Computed values

Formula & Symmetry & System & Theory & Theoretical minimum direct energy gap [eV] \\
\hline
SnSi$_{2}$O$_{6}$ & C2 & (010)-plane biaxial strain: +2.4% & HSEsol & 5.112 \\